Simulation summary

compound	space group	system	method	remark	highest Γ-point phonon frequency [cm-1]
Ga2AlP2As	P-3m1, No. 164	at 1.5 GPa	hybrid DFT (HSE06)	without LO-TO splitting	302